formula & symmetry & theory & enthalpy of formation [eV atom⁻¹] \\
\hline
KAu₂AsO₄ & I222, orthorhombic & MACE-MPA-0 (machine-learned potential) & -0.97 \\